* CoPd$_{5}$ [R32], at 12 GPa: MS-PBEl cell volume per atom 14 A^3/atom
* Ti$_{3}$VC$_{2}$N$_{2}$ [R$\bar{3}$m]: DFT-PBEsol heat of formation -1.4 eV/atom
* monoclinic AgCNS: GW (G0W0@r2SCAN) calculated minimum direct band gap 4.134 eV
* MgHg$_{4}$S$_{3}$Te$_{2}$ [R3m]: PET-OMat-S (machine-learned potential) Voigt–Reuss–Hill shear modulus 12.53 GPa, Young's modulus E in the Hill approximation 34.07 GPa, elastic constant C$_{11}$ 57.35 GPa, elastic constant C$_{12}$ 32.09 GPa, elastic constant C$_{13}$ 28.52 GPa, elastic constant C$_{33}$ 70.73 GPa
* Hf$_{3}$Pb$_{2}$ [P4/mbm]: DFT-PBEsol elastic constant C$_{33}$ 153.0 GPa, elastic constant C$_{44}$ 73.10 GPa, Voigt-Reuss-Hill Poisson ratio ν$_{VRH}$ 0.306, polycrystalline P-wave velocity 3.584 km s⁻¹, S-wave velocity of the polycrystalline material 1.895 km s⁻¹, θ$_{D}$ from the mean sound velocity 223.1 K
* C$_{6}$Cl$_{4}$Te$_{6}$Ru$_{2}$ [C2/m], at 2 GPa: r2SCAN+rVV10 (remark: doubtful) m$_{e}$* 0.59 m_e
* Fe$_{2}$Ni$_{5}$Pd$_{5}$ [Pmm2], Pmm2 order with 38% unlike pairs: PET-OMat-S (machine-learned potential) heat of formation 0.0 eV/atom
* Ag7Cu [P4/mmm], +2% biaxial strain in the (110) plane: HSE12s N(E) within ~0.2 eV of E$_{F}$ 0.236 states/eV per atom